crystal	space group	system	theory	remark	result
As1 Ga1	F$\bar{4}$3m, No. 216	ordered alloy with P substituting for 1 of 4 As atoms, neutral Ga4As3P cell of symmetry P-43m, in tension along [111], other stresses relaxed	GGA-PBEsol	-	tensile stress (true) at 15% extension 13.5 GPa; tensile stress (true) at 16% extension 13.5 GPa; tensile stress (true) at 17.5% extension 13.4 GPa; tensile stress (true) at 20% extension 12.3 GPa
Ge	Fd$\bar{3}$m, No. 227	ordered alloy with Sn substituting for 1 of 2 Ge atoms, neutral GeSn cell of symmetry F-43m, in tension along [111], other stresses relaxed	RPBE	-	tensile stress (true) at 15% extension 7.98 GPa; tensile stress (true) at 17.5% extension 8.15 GPa; tensile stress (true) at 20% extension 8.09 GPa; tensile stress (true) at 22.5% extension 7.15 GPa
Co1 Si2	Fm$\bar{3}$m, No. 225	fluorite-type structure, in tension along [221], other stresses relaxed	GGA-PBEsol	-	tensile stress (true) at 27.5% extension 31.1 GPa
C	P6$_3$/mmc, No. 194	graphitic structure, in tension along [2-1-10], other stresses relaxed	r2SCAN+rVV10	-	tensile stress (true) at 1% extension 10.5 GPa; tensile stress (true) at 2.5% extension 25.2 GPa; tensile stress (true) at 5% extension 47.1 GPa; tensile stress (true) at 7.5% extension 66.0 GPa; tensile stress (true) at 10% extension 81.2 GPa; tensile stress (true) at 12.5% extension 93.5 GPa
Mo	Im$\bar{3}$m, No. 229	in tension along [110], other stresses relaxed	RPBE	past the first instability in r2SCAN	tensile stress (true) at 22.5% extension 37.1 GPa; tensile stress (true) at 25% extension 38.3 GPa; tensile stress (true) at 27.5% extension 39.1 GPa; tensile stress (true) at 30% extension 39.4 GPa; tensile stress (true) at 32.5% extension 39.4 GPa; tensile stress (true) at 35% extension 39.0 GPa
Si	Fd$\bar{3}$m, No. 227	ordered alloy with As substituting for 1 of 16 Si atoms, neutral Si15As cell of symmetry F-43m, in tension along [111], other stresses relaxed	RPBE	-	tensile stress (true) at 15% extension 14.6 GPa; tensile stress (true) at 17.5% extension 14.9 GPa; tensile stress (true) at 20% extension 14.8 GPa; tensile stress (true) at 22.5% extension 12.5 GPa
Al1 Ni1	Pm$\bar{3}$m, No. 221	under a constant hydrostatic pressure of 8 GPa, in tension along [100], other stresses relaxed, stress and strain counted from the hydrostatic state	r²SCAN	-	tensile stress (true) at 15% extension 10.5 GPa; tensile stress (true) at 17.5% extension 11.7 GPa; tensile stress (true) at 20% extension 12.8 GPa; tensile stress (true) at 22.5% extension 14.0 GPa; tensile stress (true) at 25% extension 16.2 GPa; tensile stress (true) at 27.5% extension 18.9 GPa
N1 Ti1	Fm$\bar{3}$m, No. 225	under a constant hydrostatic pressure of 8 GPa, in tension along [100], other stresses relaxed, stress and strain counted from the hydrostatic state	GGA-PBEsol	past the first instability in r2SCAN	tensile stress (true) at 10% extension 38.8 GPa; tensile stress (true) at 12.5% extension 41.4 GPa; tensile stress (true) at 15% extension 42.1 GPa; tensile stress (true) at 17.5% extension 41.6 GPa; tensile stress (true) at 20% extension 40.4 GPa
Ga2 O3	C2/m, No. 12	β-gallia-type structure, axes b < c < a, β = 104°, in tension along [100], other stresses relaxed	r²SCAN	-	tensile stress (true) at 1% extension 1.55 GPa; tensile stress (true) at 2.5% extension 3.81 GPa; tensile stress (true) at 5% extension 7.37 GPa; tensile stress (true) at 7.5% extension 10.5 GPa; tensile stress (true) at 8.8% extension 11.5 GPa; tensile stress (true) at 10% extension 12.1 GPa
Ga1 N1	P6$_3$mc, No. 186	wurtzite structure, in uniaxial strain normal to (0001), lateral lattice held	GGA-PBEsol	-	tensile stress (true) at 15% extension 31.6 GPa; tensile stress (true) at 18% extension 25.2 GPa
W	Im$\bar{3}$m, No. 229	in uniaxial strain normal to (100), lateral lattice held	RPBE	past the first instability in r2SCAN	tensile stress (true) at 18% extension 45.3 GPa; tensile stress (true) at 21% extension 47.5 GPa; tensile stress (true) at 24% extension 49.0 GPa; tensile stress (true) at 27% extension 49.8 GPa; tensile stress (true) at 30% extension 49.8 GPa; tensile stress (true) at 33% extension 49.3 GPa
Ru	P6$_3$/mmc, No. 194	under a constant hydrostatic tension of 2 GPa, in tension along [0001], other stresses relaxed, stress and strain counted from the hydrostatic state	r²SCAN	past the first instability in r2SCAN	tensile stress (true) at 7.5% extension 35.0 GPa; tensile stress (true) at 10% extension 42.8 GPa; tensile stress (true) at 12.5% extension 48.4 GPa; tensile stress (true) at 15% extension 51.2 GPa; tensile stress (true) at 17.5% extension 51.7 GPa; tensile stress (true) at 20% extension 50.9 GPa
Au	Fm$\bar{3}$m, No. 225	in tension along [100], other stresses relaxed	RPBE	-	tensile stress (true) at 1% extension 0.27 GPa; tensile stress (true) at 2.5% extension 0.79 GPa; tensile stress (true) at 5% extension 1.86 GPa; tensile stress (true) at 7.5% extension 3.10 GPa
O3 Sr1 Ti1	Pm$\bar{3}$m, No. 221	cubic perovskite structure, in tension along [100], other stresses relaxed	RPBE	in r2SCAN the structure is unstable, or nearly so, even before it's strained	tensile stress (true) at 30% extension 17.8 GPa
MgO	Fm-3m	in tension along [111], other stresses relaxed	GGA-PBEsol	-	tensile stress (true) at 15% extension 44.5 GPa
Pd	Fm$\bar{3}$m, No. 225	in tension along [110], other stresses relaxed	RPBE	-	tensile stress (true) at 1% extension 0.95 GPa; tensile stress (true) at 2.5% extension 1.97 GPa; tensile stress (true) at 5% extension 2.75 GPa; tensile stress (true) at 7.5% extension 3.20 GPa; tensile stress (true) at 8.8% extension 3.41 GPa; tensile stress (true) at 10% extension 3.50 GPa
NiSi	Pnma	MnP-type structure, axes b < a < c, in tension along [100], other stresses relaxed	GGA-PBEsol	not well converged with the k-mesh, so an early peak may not be real	tensile stress (true) at 7.5% extension 4.80 GPa; tensile stress (true) at 8.1% extension 4.90 GPa; tensile stress (true) at 8.8% extension 4.98 GPa; tensile stress (true) at 9.4% extension 5.17 GPa; tensile stress (true) at 10% extension 5.47 GPa; tensile stress (true) at 12.5% extension 8.17 GPa
Al3 Sc1	Pm$\bar{3}$m, No. 221	L12 structure, in tension along [100], other stresses relaxed	GGA-PBEsol	past the first instability in r2SCAN	tensile stress (true) at 30% extension 18.4 GPa; tensile stress (true) at 32.5% extension 18.2 GPa; tensile stress (true) at 35% extension 17.9 GPa
Si2 Ti1	Fddd, No. 70	C54 structure, axes b < a < c, in tension along [010], other stresses relaxed	r²SCAN	-	tensile stress (true) at 15% extension 27.4 GPa; tensile stress (true) at 17.5% extension 28.4 GPa; tensile stress (true) at 20% extension 28.5 GPa; tensile stress (true) at 22.5% extension 27.6 GPa
C1 Si1	P6$_3$mc, No. 186	4H polytype, in tension along [2-1-13], other stresses relaxed	GGA-PBEsol	-	tensile stress (true) at 15% extension 48.5 GPa; tensile stress (true) at 17.5% extension 49.8 GPa; tensile stress (true) at 18.8% extension 49.6 GPa; tensile stress (true) at 20% extension 47.7 GPa
Al2 Pt1	Fm$\bar{3}$m, No. 225	fluorite-type structure, in tension along [110], other stresses relaxed	RPBE	past the first instability in r2SCAN	tensile stress (true) at 20% extension 20.9 GPa; tensile stress (true) at 21.2% extension 21.0 GPa; tensile stress (true) at 21.9% extension 20.9 GPa; tensile stress (true) at 22.5% extension 14.2 GPa
SiO2	P3121	α-quartz structure, in tension along [2-1-13], other stresses relaxed	GGA-PBEsol	the indices depend on the axes' setting, which may be turned 180° about c from the usual one	tensile stress (true) at 27.5% extension 42.5 GPa; tensile stress (true) at 28.7% extension 44.2 GPa; tensile stress (true) at 29.4% extension 44.8 GPa
Ga1 P1	F$\bar{4}$3m, No. 216	in tension along [100], other stresses relaxed	RPBE	-	tensile stress (true) at 30% extension 22.1 GPa; tensile stress (true) at 32.5% extension 22.3 GPa; tensile stress (true) at 35% extension 22.2 GPa; tensile stress (true) at 37.5% extension 21.5 GPa
Al1 N1	P6$_3$mc, No. 186	ordered alloy with C substituting for 1 of 8 Al atoms, wurtzite structure, neutral Al7CN8 cell of symmetry P3m1, in tension along [0001], other stresses relaxed	r²SCAN	run without spin, though a magnetic state lies lower at the highest stress	tensile stress (true) at 8.4% extension 25.0 GPa
Ta	Im$\bar{3}$m, No. 229	under a constant hydrostatic tension of 2 GPa, in tension along [111], other stresses relaxed, stress and strain counted from the hydrostatic state	RPBE	-	tensile stress (true) at 10% extension 11.4 GPa; tensile stress (true) at 12.5% extension 12.8 GPa; tensile stress (true) at 15% extension 15.0 GPa; tensile stress (true) at 17.5% extension 17.1 GPa
BN	F-43m	in tension along [100], other stresses relaxed	RPBE	past the first instability in r2SCAN	tensile stress (true) at 27.5% extension 150.6 GPa; tensile stress (true) at 30% extension 157.4 GPa; tensile stress (true) at 32.5% extension 162.8 GPa; tensile stress (true) at 35% extension 167.0 GPa; tensile stress (true) at 37.5% extension 169.9 GPa; tensile stress (true) at 40% extension 171.7 GPa
N1 Ta1	Fm$\bar{3}$m, No. 225	in tension along [110], other stresses relaxed	r²SCAN	in r2SCAN the structure is unstable, or nearly so, even before it's strained	tensile stress (true) at 7.5% extension 8.81 GPa
Mo1 Si2	I4/mmm, No. 139	C11b structure, in uniaxial strain normal to (110), lateral lattice held	RPBE	past the first instability in r2SCAN	tensile stress (true) at 12% extension 31.2 GPa; tensile stress (true) at 15% extension 34.2 GPa; tensile stress (true) at 18% extension 36.0 GPa; tensile stress (true) at 21% extension 36.6 GPa; tensile stress (true) at 24% extension 36.5 GPa; tensile stress (true) at 27% extension 35.6 GPa
RuAl	Pm-3m	in tension along [211], other stresses relaxed	r²SCAN	run without spin, though a magnetic state lies lower at the highest stress	tensile stress (true) at 1% extension 2.96 GPa; tensile stress (true) at 2.5% extension 7.03 GPa; tensile stress (true) at 5% extension 12.9 GPa; tensile stress (true) at 7.5% extension 17.7 GPa; tensile stress (true) at 10% extension 21.5 GPa; tensile stress (true) at 12.5% extension 24.3 GPa
As1 In1	F$\bar{4}$3m, No. 216	in tension along [100], other stresses relaxed	RPBE	-	tensile stress (true) at 15% extension 7.38 GPa; tensile stress (true) at 17.5% extension 8.49 GPa; tensile stress (true) at 20% extension 9.45 GPa; tensile stress (true) at 22.5% extension 10.3 GPa; tensile stress (true) at 25% extension 10.9 GPa; tensile stress (true) at 27.5% extension 11.3 GPa
Al2 O3	R$\bar{3}$c, No. 167	corundum-type structure, in tension along [2-1-13], other stresses relaxed	GGA-PBEsol	-	tensile stress (true) at 11.2% extension 25.8 GPa; tensile stress (true) at 12.5% extension 23.9 GPa
Rh	Fm$\bar{3}$m, No. 225	in tension along [111], other stresses relaxed	RPBE	-	tensile stress (true) at 1% extension 4.08 GPa; tensile stress (true) at 2.5% extension 9.67 GPa; tensile stress (true) at 5% extension 17.5 GPa; tensile stress (true) at 7.5% extension 23.5 GPa